We ran transition-state theory on rev-vdW-DF2//r²SCAN+rVV10 on the etch step (*O)2SiF2 + Cl2(g) → (*O)SiClF2 + *OCl (Cl2 breaking the Si-O back bond; once the site has reacted with 1 HF) on amorphous SiO₂ surface bearing 4.1 OH per square nanometer (at the Si that starts bonded to F at 1.57, F at 1.58, O at 1.61 and O at 1.61 Å, whose 1.61 Å bond breaks, 1.45 nm² cell) (remark: r2SCAN+rVV10 missed its lab check on barriers; a lower path may exist; one patch of a glass that a learned potential made; one site of one small amorphous model; the surface is metastable, as it has a lower form) and found that its log10 of the rate of crossing the barrier in s⁻¹ (from the gas at 1 Torr, per free site, 25 °C) is -37.8, its log10 of the rate of crossing the barrier in s⁻¹ (from the gas at 1 Torr, per free site, 250 °C) is -20.7, its log10 of the rate of crossing the barrier in s⁻¹ (from the gas at 1 Torr, per free site, 600 °C) is -11.5, its log10 of the rate constant of crossing the barrier in s⁻¹ (from the adsorbed state, 25 °C) is -33.4, its log10 of the rate constant of crossing the barrier in s⁻¹ (from the adsorbed state, 250 °C) is -14.1 and its log10 of the rate constant of crossing the barrier in s⁻¹ (from the adsorbed state, 600 °C) is -3.9. When hydrogen interstitial defect in amorphous In-Ga-Zn oxide of metal composition In:Ga:Zn = 1:4:1 (charge -1, with H bonded to Zn at 1.64 Å, Ga at 1.83 Å, and 2.48 Å from the nearest O) is calculated with r2SCAN (remark: a learned potential made the glass; this method's wavenumbers just missed their lab check), the highest harmonic wavenumber of H is 1567 cm-1 and the Bader charge of H is -0.48 e. When an O atom (bonded to 3 In; 2.96 Å from the defect) at an O vacancy holding one H (charge +1; as H on metal; the missing O was bonded to 4 In; nearest metals In at 2.2 Å, In at 2.2 Å, In at 2.4 Å, In at 2.6 Å and In at 3.6 Å) in amorphous In2O3 is calculated with HSE06 on r²SCAN geometries (remark: such values missed their lab check; a learned potential made the glass; includes a lasting rearrangement of the glass), the quadrupole coupling C_Q of ¹⁷O is 3.20 MHz. We ran RPBE//rev-vdW-DF2 on the surface dissociation step CCN* + * → C2* + N* on Al/Sc-terminated Al₃Sc(111) (remark: the surface itself rearranges) and found that its activation barrier from the adsorbed reactant is 1.22 eV.